With the study of a defect (r²SCAN, against HSE06's band edges), we obtain for Ni on Zn's site in ZnSn2O5 in Cmcm a defect formation energy (DFE) with E$_{F}$ at the center of the band gap, under defect-favoring growth conditions of 0.21 eV and a formation energy of the defect on its preferred site (Fermi level at midgap, most favourable chemical potentials) of 0.21 eV.
With the study of a defect (r²SCAN+rVV10, against HSE06's band edges), we obtain for Li in an interstitial position (Li$_{\mathrm{i}}$) in SnSe$_{5}$ in No. 12 a defect formation energy (DFE) with E$_{F}$ at the center of the band gap, under defect-favoring growth conditions of -0.11 eV and a ΔE$_{f}$ of the interstitial (E$_{F}$ at mid-gap, μ of the pure element) of -2.29 eV.